formula, system, theory, remark, Hf···N separation of the attacked centre and the leaving atom [Å], d(Hf–O) between the attacked atom and the O from the molecule [Å], separation of the migrating hydrogen from the molecule-derived oxygen [Å], distance d(N–H) between the leaving and transferred atoms [Å]
Hf2Si2O5N2 in non-crystalline form, "reaction Hf-N + H2O → Hf-OH + H-N of one molecule with one Hf-N bond, at one 2.08 Å bond picked for a low transition state and for a low product, with the attacked Hf bonded to 3 N and 2 O, and the leaving N to 1 Si and 2 Hf at angles of 97° and 117° to the bond, with the molecule beside it, before it reacts", r2SCAN+rVV10, a learned potential made the glass; other bonds change too, 2.10, 3.08, 1.01, 1.89